DFT results

When the ligand transfer F* + GeCl4 → Cl* + GeFCl3, which hands Cl to a top Al atom (originally bonded to 2 O and 2 F) on amorphous Al₂O₃ film surface carrying 7.2 fluorine atoms per nm² (1.11 nm² cell) is calculated with transition-state theory on ωB97M-V//r²SCAN+rVV10 (remark: r2SCAN+rVV10 missed its lab check on barriers; a lower path may exist; one patch of a glass that a learned potential made; the surface is metastable, as it has a lower form), the log10 of the gas-surface reaction rate per open site in s⁻¹ at 1 Torr and 150 °C, gas phase as the initial state is -3.4, the log10 of the gas-surface reaction rate per open site in s⁻¹ at 1 Torr and 250 °C, gas phase as the initial state is -2.7, the log10 of the gas-surface reaction rate per open site in s⁻¹ at 1 Torr and 350 °C, gas phase as the initial state is -2.1, the log10 of the rate coefficient in s⁻¹ for crossing the activation barrier from the adsorbed state, 150 °C is 0.9, the log10 of the rate coefficient in s⁻¹ for crossing the activation barrier from the adsorbed state, 250 °C is 3.0 and the log10 of the rate coefficient in s⁻¹ for crossing the activation barrier from the adsorbed state, 350 °C is 4.3. When O_i close to the Si(001)–HfO₂ boundary (0.7 Å into the Si from interface 1, the upper (001) face of Si against HfO2, bonded to 2 Hf + 1 Si at charge 0, bonded to 3 Hf at charge -2, Fermi level at the VBM of Si, against O2 molecules) is calculated with DFT-r2SCAN (remark: one site in one model; includes a wider rearrangement of the stack; its rebonding leaves an atom further out short of a bond; not converged with the cell's size; its depth differs with its charge; not checked against measurements), the E_form(q = -1) is -1.98 eV. We ran TASK on r²SCAN+rVV10 geometries on 2H-WSe2 (P63/mmc) with Br on 2.08% of the Se sites (6.7×10²⁰ cm⁻³) (bulk layered crystal, periodic array of neutral dopants, at the undoped r2SCAN+rVV10 lattice, no spin-orbit coupling) (remark: the same calculation in HSE06 missed its lab check) and found that its electron effective mass from the plasma frequency (undoped host, rigid bands, same n) is 0.569 m_e and its unscreened plasma energy of the undoped host in the rigid-band approximation at the same electron concentration is 1.28 eV. When an isolated slab of 6 cation layers cut parallel to the (100) plane of β-Ga₂O₃ (space group C2/m) (indexed on a 12.2 × 3.0 × 5.8 Å cell, 2×1 cell, bare, doped with 2 Mg for Ga and 1 O vacancy per 35 Å² cell, dopants in the second cation layer) is calculated with r²SCAN on r²SCAN+rVV10 geometries (remark: not checked against measurements), the solution energy (taking up rock-salt MgO and giving off β-Ga2O3) is 0.861 eV per Mg and the Δ(E_vac,near − E_vac,far) on doping (faces near to and far from the dopants) is -0.45 eV.